Task: estimate the the study of adsorption in BEEF-vdW (on RPBE's structures) result for the (001) surface of HfGeAs (P4/nmm) (slab: large).
Answer: BEEF-vdW ensemble uncertainty in the H adsorption energy 0.09 eV

Q: What does the study of adsorption in BEEF-vdW (on RPBE's structures) give for the (0001) surface of TiNb₂S₆ (P6₃/mcm) (slab: large)?
A: The BEEF-vdW ensemble uncertainty in the H adsorption energy is 0.27 eV.

Q: What does the study of adsorption in BEEF-vdW (on RPBE's structures) give for the (001) surface of Nb₁₀O₂₃ (C2/m) (slab: large)?
A: The BEEF-vdW ensemble uncertainty in the H adsorption energy is 0.13 eV.

Task: estimate the the study of adsorption in BEEF-vdW (on RPBE's structures) result for the (001) surface of ScAu₂Ga (P4/mmm) (slab: large).
Answer: BEEF-vdW ensemble uncertainty in the H adsorption energy 0.09 eV, BEEF-vdW ensemble uncertainty in the S adsorption energy 0.23 eV and Bayesian error estimate (BEEF-vdW) for the difference in hydrogen and sulfur adsorption energies 0.23 eV

Q: What does the study of adsorption in BEEF-vdW (on RPBE's structures) give for the (100) surface of BiPtTe (Pca2₁) (slab: large)?
A: The BEEF-vdW ensemble uncertainty in the H adsorption energy is 0.07 eV, the BEEF-vdW uncertainty in the adsorption energy of CO is 0.13 eV and the BEEF-vdW ensemble uncertainty in the adsorption energy difference between H and CO is 0.09 eV.

Task: estimate the the study of adsorption in BEEF-vdW (on RPBE's structures) result for the (0001) surface of Ti8Ta4PtAu11C8 (R-3m) (slab: large).
Answer: BEEF-vdW ensemble uncertainty in the H adsorption energy 0.13 eV, BEEF-vdW uncertainty in the adsorption energy of OH 0.21 eV and BEEF-vdW ensemble uncertainty in the adsorption energy difference between H and OH 0.25 eV

Q: What does the study of adsorption in BEEF-vdW (on RPBE's structures) give for the (112) surface of OsRh₁₅As₈ (P-42m) (slab: large)?
A: The BEEF-vdW ensemble uncertainty in the H adsorption energy is 0.12 eV, the BEEF-vdW ensemble uncertainty in the S adsorption energy is 0.15 eV and the Bayesian error estimate (BEEF-vdW) for the difference in hydrogen and sulfur adsorption energies is 0.05 eV.

Q: What does the study of adsorption in BEEF-vdW (on RPBE's structures) give for the (100) surface of Pt6Al3Ge2Si (P21)?
A: The BEEF-vdW ensemble uncertainty in the H adsorption energy is 0.11 eV, the BEEF-vdW uncertainty in the adsorption energy of CO is 0.20 eV and the BEEF-vdW ensemble uncertainty in the adsorption energy difference between H and CO is 0.13 eV.